First-principles data

crystal, space group, case, method, Curie temperature by linear response [K], measured
MnAs, P63/mmc, transition: Curie, "r2SCAN linear response, Monte Carlo", 621, "MnAs (B8, P63/mmc): Curie temperature = 318 K"